First-principles data

[DFT (r2SCAN)] Ta3C2 in P-3m1, (0001) surface: surface energy = 2.58 J/m²
[the study of a defect (r2SCAN, against HSE06's band edges)] calcium tantalum oxynitride in P212121, F_O center: mid-gap defect formation energy in the most favourable chemical-potential limit = 0.05 eV
[hybrid DFT (HSE06)] In3GaN4 in P63mc: theoretical min. direct gap = 1.10 eV, theoretical E_gap with SO coupling = 1.09 eV
[HSE06+D3] Cu1 I2 In1 in I-42d: theoretical min. direct gap = 2.31 eV, theoretical E_gap with SO coupling = 1.75 eV, density ρ = 5.77 g cm⁻³, formation energy ΔE_cp relative to the most competing phases = 117 meV atom⁻¹
[r2SCAN+rVV10] orthorhombic mercury oxide: formation enthalpy = -0.45 eV atom⁻¹ [experiment: formation enthalpy -90.83 kJ/mol, or -0.4707 eV/atom (montroydite (red, orthorhombic), 298.15 K)]
[DFT (r2SCAN)] B1 O1 Ti3 (012) in P21/c: surface energy = 2.43 J/m²
[r2SCAN+rVV10] Ta21Se4S5 in C2/m: atomic volume = 17.7 Å³/atom
[r2SCAN+rVV10, without spin-orbit coupling, averaged at 300 K, over all directions] Br1 Pr1 Rb2 Te2 in P-3m1: ⟨m_h*⟩ = 0.70 m₀
[r2SCAN+rVV10] CsHf12RhZn3Bi4 in Amm2: density ρ = 11.16 g cm⁻³, formation energy ΔE_cp relative to the most competing phases = 52 meV atom⁻¹, E_coh per atom = 5.16 eV atom⁻¹, density of states at the Fermi level = 0.58 per eV per atom
[DFT (r2SCAN)] Ca9 In2 O12 in Cmcm: atomic volume = 13.5 Å³/atom
[r2SCANh] Ac1 N2 Y1 in Pna21: theoretical min. direct gap = 2.13 eV, theoretical E_gap with SO coupling = 1.98 eV, density ρ = 6.78 g cm⁻³, formation energy ΔE_cp relative to the most competing phases = 107 meV atom⁻¹
[DFT (r2SCAN)] Pt1 Sn4 in P3121: formation enthalpy = -0.18 eV atom⁻¹
[r2SCAN+rVV10] silver monoiodide (211) in Fm-3m (remark: perhaps lowered by a distortion): surface energy = 0.30 J/m²
[DFT (r2SCAN)] Cu1 Ni2 Sn1 Te2 in P63/mmc: atomic volume = 18.7 Å³/atom
[DFT (r2SCAN)] terbium digermanate in C2/m, V_O[0] center, O-rich regime: formation energy = 3.74 eV
[DFT (r2SCAN)] C3 Mo1 Ti2 in P63/mmc: density ρ = 6.24 g cm⁻³, formation energy ΔE_cp relative to the most competing phases = -16 meV atom⁻¹, E_coh per atom = 7.07 eV atom⁻¹, density of states at the Fermi level = 0.03 per eV per atom
[DFT (r2SCAN)] Ba6Ga10Al2O23(O2) in P1: magnetization M = 0.00 μB per atom
[DFT (r2SCAN)] Sb1 V2 in I4/mmm: theoretical electronic band gap = 0.00 eV
[DFT (r2SCAN)] Ta2Si3As in P21/m: shear elastic modulus = 133 GPa, Young's modulus = 319 GPa
[DFT (r2SCAN)] Pt8Sn in I4/mmm, neutral Pt vacancy: total magnetic moment change ΔM upon vacancy formation = 0.00 Bohr magnetons
[r2SCAN0] Ag1 Al7 Er8 O24 in P-1, spin polarisation off: atomic volume = 10.2 Å³/atom
[DFT (r2SCAN)] MgWN2 in P63/mmc: formation enthalpy = -0.98 eV atom⁻¹
[DFT (r2SCAN)] Ag2 Pt1 in P63/mmc: formation enthalpy = -0.05 eV atom⁻¹
[r2SCAN+rVV10] Ga1 S3 Sc1 in P3c1: density ρ = 3.19 g cm⁻³, formation energy ΔE_cp relative to the most competing phases = 31 meV atom⁻¹, E_coh per atom = 4.78 eV atom⁻¹